1. ruthenium dioxide (RuO2) (P42/mnm), Ar in an interstitial position, most stable site, Ar next to 7 O and 1 Ru, host Ru displaced off the lattice sites: r²SCAN (remark: run without spin, though r2SCAN would give the crystal moments) smallest ħω of the three localized Ar modes in a rigid host lattice 30 meV, Ar LVM energy (middle of 3 modes, fixed host) 40 meV, highest Ar vibrational frequency ħω in the rigid-lattice approximation 41 meV